crystal & case & method & remark & result \\
\hline
clean (100) surface of TiN & MoO2Cl2 adsorbed on a full inhibitor layer of isopropanol (bound by iPrOH → C3H7O* + ½ H2; 5.0 per nm²), at a gas pressure of 10 Pa, in a 1.78 nm² simulation cell & transition-state theory on rev-vdW-DF2//r2SCAN+rVV10 & not checked against measurements; its electronic state is in doubt; the adsorbed precursor is ionized, so this holds only at about one per cell; with estimated vibrations & log10(θ) at adsorption-desorption equilibrium for the intact molecule, 400 °C, reactions ignored -7.5 \\
($\bar{1}$11) facet of monoclinic HfO$_{2}$ bearing 2.3 terminal and 2.3 bridging hydroxyl (OH) groups per square nanometer & reaction O-H* + HfCp(NMe2)3 → O-Hf(NMe2)3* + CpH (HfCp(NMe2)3 = (cyclopentadienyl)tris(dimethylamido)hafnium), at a gas pressure of 10 Pa, in a 1.31 nm² simulation cell & transition-state theory on ωB97M-V//r2SCAN+rVV10 & r2SCAN+rVV10 missed its lab check on sticking probabilities; a lower path may exist; with estimated vibrations & log10(k/s⁻¹) from the adsorbed state at 250 °C 5.0 \\
bare W(110) slab & reaction AlEt3 → C6H14Al* + H* (by C-H scission; AlEt3 = triethylaluminium) at a full inhibitor layer of butanethiol (bound by BuSH → C4H9S* + ½ H2; 6.1 per nm²), less one molecule per cell,, lateral cell area: 1.48 nm² & rev-vdW-DF2//r2SCAN+rVV10 & not checked against measurements; from a constrained structure, not a true saddle; the inhibitors move aside, over an unknown barrier; the reference layer relaxed to a lower form; the top may be a constrained point on the way into the layer & apparent activation energy relative to the separated reactants 0.83 eV; transition-state energy difference between the inhibited and uninhibited surfaces (inhibited − uninhibited, each at its best site) 2.74 eV \\
bare Ru(0001) slab & reaction Ru(tmm)(CO)3 → C7H5O3Ru* + H* (by C-H scission; Ru(tmm)(CO)3 = tricarbonyl(trimethylenemethane)ruthenium) at a full inhibitor layer of imidazole (bound by imidazole → C3H3N2* + ½ H2; 4.4 per nm²), at a gas pressure of 10 Pa, in a 1.57 nm² simulation cell & transition-state theory on r2SCAN+rVV10 & not checked against measurements; from a constrained structure, not a true saddle; the inhibitors move aside, over an unknown barrier; the top may be a constrained point on the way into the layer; with estimated vibrations & Arrhenius activation energy of the reaction from the adsorbed state at 250 °C 1.10 eV; log10 of the first-order pre-exponential factor for reaction of the adsorbed species in s⁻¹ at 250 °C 12.5; log10(k/s⁻¹) from the adsorbed state at 250 °C 1.8; common logarithm of the rate coefficient for the reverse process (per second) at 250 °C 5.3; log10 of the reaction probability at 250 °C -10.7 \\
β-Si$_{3}$N$_{4}$(0001) surface terminated with 6.0 OH nm⁻² and 6.0 NH nm⁻² & reaction O-[C4H12NSi]* + MoCl5 → O-MoCl4* + [C4H12NSi]Cl at a full inhibitor layer of bis(dimethylamino)dimethylsilane (bound by SiMe2(NMe2)2 + H* → SiC4H12N* + C2H7N; 2.0 per nm²), lateral cell area: 1.50 nm² & rev-vdW-DF2//r2SCAN+rVV10 & not checked against measurements; an unconfirmed saddle; the slab has a lower form & apparent activation energy relative to the separated reactants 3.14 eV; activation barrier from the adsorbed state 3.74 eV \\
bare Cu(111) slab & reaction HfCp(NMe2)3 → Hf(C5H5)(NMe2)2* + NMe2* (HfCp(NMe2)3 = (cyclopentadienyl)tris(dimethylamido)hafnium) at a full inhibitor layer of butyltrihydroxysilane (bound by Si(nBu)(OH)3 → SiC4H11O3* + ½ H2; 5.4 per nm²), less one molecule per cell,, at a gas pressure of 10 Pa, in a 1.48 nm² simulation cell & transition-state theory on r2SCAN+rVV10 & not checked against measurements; a surface atom is drawn up, over an unknown barrier; from a constrained structure, not a true saddle; the inhibitors move aside, over an unknown barrier; the reference layer relaxed to a lower form; with estimated vibrations & log10 of the first-order pre-exponential factor for reaction of the adsorbed species in s⁻¹ at 250 °C 9.8; log10(k/s⁻¹) from the adsorbed state at 250 °C -32.6 \\
a-Al$_{2}$O$_{3}$ (7.2 OH/nm²) & reaction O-H* + AsH3 → O-AsH2* + H2 (with that O pulled off the surface in the product's settled form, so that the unit has no bond to the surface), at a gas pressure of 10 Pa, in a 1.11 nm² simulation cell & transition-state theory on optB88-vdW//r2SCAN+rVV10 & r2SCAN+rVV10 missed its lab check on sticking probabilities; a lower path may exist; a product has no bond to the surface, and might desorb; includes a surface proton's move; one patch of a glass that a learned potential made; the slab has a lower form & common logarithm of the rate coefficient for the reverse process (per second) at 250 °C -1.0 \\
amorphous SiO2 with 4.1 OH per nm² & reaction [C7H5O2]* + MoCl5 → Cl* + [C7H5O2]MoCl4 at a full inhibitor layer of benzoic acid (bound by PhCOOH + OH* → C7H5O2* + H2O; 3.4 per nm²), less one molecule per cell,, 1.45 nm² cell & rev-vdW-DF2//r2SCAN+rVV10 & not checked against measurements; one patch of a glass that a learned potential made; the slab has a lower form & apparent activation energy relative to the separated reactants 0.94 eV; activation barrier from the adsorbed state 2.11 eV; ΔE$_{rxn}$ (separated reactants → adsorbed products) -0.32 eV; reaction energy to the fully separated products, referenced to the separated reactants 0.16 eV \\
bare Co(0001) slab & reaction C6H9* + H2 → hexyne + H* at a full inhibitor layer of 3-hexyne (bound by hexyne → C6H9* + ½ H2; 3.4 per nm²), lateral cell area: 1.47 nm² & RPBE//r2SCAN+rVV10 & r2SCAN+rVV10 missed its lab check on layers' densities and losses & ΔE$_{rxn}$ (separated reactants → adsorbed products) -0.57 eV; reaction energy to the fully separated products, referenced to the separated reactants -1.45 eV; annealed-surface reaction energy, separated reactants to separated products -1.53 eV; desorption energy E$_{des}$ of the gas-phase product -0.88 eV \\
amorphous MoO3 with 4.1 OH per nm² (a model of molybdenum's native oxide) & reaction O-[C6H11]* + Hf(NMe2)4 → O-Hf(NMe2)3* + [C6H11]NMe2 (Hf(NMe2)4 = tetrakis(dimethylamido)hafnium) at a full inhibitor layer of 3-hexyne (bound by hexyne + H* → C6H11*; 2.7 per nm²), less one molecule per cell,, 1.46 nm² cell, gas at 10 Pa & transition-state theory on rev-vdW-DF2//r2SCAN+rVV10 & not checked against measurements; from a constrained structure, not a true saddle; its electronic state is in doubt; one patch of a glass that a learned potential made; with estimated vibrations & log10 of the site-normalized net reaction rate in s⁻¹ at 150 °C, with competing channels neglected -10.6; log10 of the site-normalized net reaction rate in s⁻¹ at 250 °C, with competing channels neglected -9.3; log10 of the site-normalized net reaction rate in s⁻¹ at 350 °C, with competing channels neglected -8.3 \\